First-principles data

We ran PBEsol on Ag2In2TeS3 [C2] and found that its excess enthalpy over a mechanical mixture of I-42d AgInTe2 and I-42d AgInS2 is 18.02 meV/atom.